Relaxed structures from a DFT study of the reaction Br* + H* → HBr(g) (recombinative desorption) at the two atoms of one dimer (Ge-Br and Sn-H) on otherwise clean Ge(001)-2×1

They can include metastable forms and reference structures, such as a clean host or a free molecule. Learned potentials proposed many of the starting structures, and made any amorphous part.

A slab (BrGe111H33Sn), relaxed in r2SCAN+rVV10 with the first 64 atoms held:
146
Lattice="16.001 0 0 0 16.001 0 0 0 25" pbc="T T F"
H 2 0.829 6
H 6 0.829 6
H 10.001 0.829 6
H 14.001 0.829 6
H 2 3.171 6
H 6 3.171 6
H 10.001 3.171 6
H 14.001 3.171 6
H 2 4.829 6
H 6 4.829 6
H 10.001 4.829 6
H 14.001 4.829 6
H 2 7.171 6
H 6 7.171 6
H 10.001 7.171 6
H 14.001 7.171 6
H 2 8.83 6
H 6 8.83 6
H 10.001 8.83 6
H 14.001 8.83 6
H 2 11.172 6
H 6 11.172 6
H 10.001 11.172 6
H 14.001 11.172 6
H 2 12.83 6
H 6 12.83 6
H 10.001 12.83 6
H 14.001 12.83 6
H 2 15.172 6
H 6 15.172 6
H 10.001 15.172 6
H 14.001 15.172 6
Ge 2 2 7
Ge 6 2 7
Ge 10.001 2 7
Ge 14.001 2 7
Ge 2 6 7
Ge 6 6 7
Ge 10.001 6 7
Ge 14.001 6 7
Ge 2 10.001 7
Ge 6 10.001 7
Ge 10.001 10.001 7
Ge 14.001 10.001 7
Ge 2 14.001 7
Ge 6 14.001 7
Ge 10.001 14.001 7
Ge 14.001 14.001 7
Ge 0 2 8.414
Ge 4 2 8.414
Ge 8.001 2 8.414
Ge 12.001 2 8.414
Ge 0 6 8.414
Ge 4 6 8.414
Ge 8.001 6 8.414
Ge 12.001 6 8.414
Ge 0 10.001 8.414
Ge 4 10.001 8.414
Ge 8.001 10.001 8.414
Ge 12.001 10.001 8.414
Ge 0 14.001 8.414
Ge 4 14.001 8.414
Ge 8.001 14.001 8.414
Ge 12.001 14.001 8.414
Ge 4.012 0 9.826
Ge 7.936 0 9.824
Ge 12.01 0 9.828
Ge 15.937 0 9.822
Ge 4.055 3.998 9.818
Ge 7.987 3.999 9.821
Ge 12.057 4 9.826
Ge 15.986 3.999 9.821
Ge 4.013 8 9.825
Ge 7.959 8.001 9.829
Ge 12.024 8 9.824
Ge 15.935 8.001 9.83
Ge 4.054 12.003 9.818
Ge 7.987 12.003 9.822
Ge 12.057 12.001 9.826
Ge 15.986 12.003 9.822
Ge 1.966 0.001 11.145
Ge 2.028 4.002 11.145
Ge 10.023 4.012 11.15
Ge 1.969 8.001 11.148
Ge 2.028 12.002 11.144
Ge 9.962 0.001 11.152
Ge 9.993 8.001 11.158
Ge 10.024 11.991 11.151
Ge 5.97 -0.001 11.33
Ge 13.973 0 11.327
Ge 6.023 3.987 11.313
Ge 14.032 3.999 11.324
Ge 5.982 8 11.318
Ge 13.97 8 11.347
Ge 6.022 12.012 11.313
Ge 14.032 12.001 11.324
Ge 1.998 2.002 12.533
Ge 10.002 2.008 12.535
Ge 2.002 6 12.537
Ge 10.051 6 12.54
Ge 2.003 10.003 12.534
Ge 10.05 10.001 12.54
Ge 1.999 14.001 12.535
Ge 10.002 13.996 12.538
Ge 5.995 2 12.792
Ge 14.005 1.999 12.786
Ge 5.974 5.988 12.76
Ge 13.998 5.982 12.797
Ge 5.972 10.011 12.761
Ge 13.998 10.018 12.798
Ge 5.996 13.999 12.79
Ge 14.005 14.002 12.785
Ge 0.087 1.87 14.13
Ge 8.083 1.856 14.131
Ge 3.909 2.13 14.128
Ge 11.918 2.11 14.124
Ge 11.917 5.82 14.131
Ge 3.912 5.867 14.135
Ge 8.077 5.998 14.056
Ge 0.087 6.124 14.126
Ge 0.088 9.873 14.125
Ge 8.076 10 14.056
Ge 3.91 10.133 14.133
Ge 11.915 10.18 14.13
Ge 3.911 13.871 14.13
Ge 11.921 13.891 14.127
Ge 0.087 14.127 14.13
Ge 8.082 14.142 14.132
Ge 3.012 -0.001 14.915
Ge 11.009 -0.001 14.901
Ge 9.044 3.937 14.945
Ge 0.991 3.999 14.917
Ge 3.02 7.999 14.92
Ge 0.989 11.999 14.918
Ge 9.044 12.06 14.945
Ge 8.722 7.999 15.327
Sn 11.404 8 15.5
Ge 0.622 -0.002 15.742
Ge 8.623 -0.001 15.745
Ge 3.382 3.996 15.75
Ge 0.624 7.999 15.738
Ge 11.431 3.961 15.75
Ge 3.382 12.003 15.75
Ge 11.431 12.038 15.75
H 11.847 8.003 17.161
Br 7.542 7.998 17.36

A slab (BrGe111H33Sn), relaxed in r2SCAN+rVV10 with the first 64 atoms held:
146
Lattice="16.001 0 0 0 16.001 0 0 0 25" pbc="T T F"
H 2 0.829 6
H 6 0.829 6
H 10.001 0.829 6
H 14.001 0.829 6
H 2 3.171 6
H 6 3.171 6
H 10.001 3.171 6
H 14.001 3.171 6
H 2 4.829 6
H 6 4.829 6
H 10.001 4.829 6
H 14.001 4.829 6
H 2 7.171 6
H 6 7.171 6
H 10.001 7.171 6
H 14.001 7.171 6
H 2 8.83 6
H 6 8.83 6
H 10.001 8.83 6
H 14.001 8.83 6
H 2 11.172 6
H 6 11.172 6
H 10.001 11.172 6
H 14.001 11.172 6
H 2 12.83 6
H 6 12.83 6
H 10.001 12.83 6
H 14.001 12.83 6
H 2 15.172 6
H 6 15.172 6
H 10.001 15.172 6
H 14.001 15.172 6
Ge 2 2 7
Ge 6 2 7
Ge 10.001 2 7
Ge 14.001 2 7
Ge 2 6 7
Ge 6 6 7
Ge 10.001 6 7
Ge 14.001 6 7
Ge 2 10.001 7
Ge 6 10.001 7
Ge 10.001 10.001 7
Ge 14.001 10.001 7
Ge 2 14.001 7
Ge 6 14.001 7
Ge 10.001 14.001 7
Ge 14.001 14.001 7
Ge 0 2 8.414
Ge 4 2 8.414
Ge 8.001 2 8.414
Ge 12.001 2 8.414
Ge 0 6 8.414
Ge 4 6 8.414
Ge 8.001 6 8.414
Ge 12.001 6 8.414
Ge 0 10.001 8.414
Ge 4 10.001 8.414
Ge 8.001 10.001 8.414
Ge 12.001 10.001 8.414
Ge 0 14.001 8.414
Ge 4 14.001 8.414
Ge 8.001 14.001 8.414
Ge 12.001 14.001 8.414
Ge 4.064 0 9.823
Ge 7.991 0 9.829
Ge 12.067 0.001 9.824
Ge 15.99 0 9.825
Ge 4.012 4 9.82
Ge 7.941 3.999 9.827
Ge 12.01 3.998 9.823
Ge 15.945 3.997 9.818
Ge 4.063 8.001 9.826
Ge 7.981 8 9.825
Ge 12.049 8 9.824
Ge 15.986 8.002 9.83
Ge 4.014 12.002 9.821
Ge 7.943 12.001 9.827
Ge 12.012 12.003 9.822
Ge 15.945 12.004 9.819
Ge 2.034 0.002 11.146
Ge 1.97 4.004 11.145
Ge 2.033 8.002 11.146
Ge 10.02 7.998 11.149
Ge 1.969 12.002 11.144
Ge 9.973 4.009 11.154
Ge 9.976 11.98 11.15
Ge 10.04 15.997 11.154
Ge 6.03 0.001 11.331
Ge 14.033 0.001 11.331
Ge 5.966 3.999 11.323
Ge 13.976 3.988 11.313
Ge 6.027 8 11.335
Ge 14.016 8.003 11.327
Ge 5.967 12.004 11.322
Ge 13.976 12.015 11.313
Ge 1.999 2.004 12.531
Ge 9.993 2.003 12.544
Ge 2.002 6.002 12.537
Ge 9.965 6.007 12.535
Ge 2.001 10.003 12.537
Ge 9.966 9.988 12.539
Ge 1.999 14.001 12.534
Ge 9.994 13.985 12.535
Ge 5.991 2.002 12.788
Ge 14.004 2 12.791
Ge 5.997 5.988 12.788
Ge 14.024 5.983 12.764
Ge 5.999 10.014 12.785
Ge 14.023 10.02 12.764
Ge 5.995 14.001 12.787
Ge 14.004 14.004 12.793
Ge 11.92 1.835 14.136
Ge 3.907 1.873 14.13
Ge 0.089 2.128 14.126
Ge 8.072 2.132 14.139
Ge 0.089 5.866 14.129
Ge 8.085 5.871 14.108
Ge 11.927 5.957 14.065
Ge 3.916 6.131 14.133
Ge 3.919 9.87 14.127
Ge 11.925 10.047 14.069
Ge 0.087 10.132 14.13
Ge 8.084 10.13 14.108
Ge 0.088 13.868 14.134
Ge 8.08 13.875 14.125
Ge 3.912 14.131 14.128
Ge 11.917 14.171 14.133
Ge 8.979 0.005 14.917
Ge 10.948 3.908 14.922
Ge 3.012 4.005 14.92
Ge 0.99 8 14.907
Ge 3.017 11.998 14.913
Ge 10.947 12.099 14.921
Ge 0.989 15.997 14.915
Ge 8.518 8 15.262
Sn 11.183 8 15.545
Ge 3.377 0 15.744
Ge 0.618 3.996 15.744
Ge 3.379 8.003 15.746
Ge 8.566 11.996 15.747
Ge 11.366 0.002 15.752
Ge 8.569 4.013 15.754
Ge 0.624 11.998 15.75
H 11.843 7.997 17.131
Br 7.464 7.994 17.365
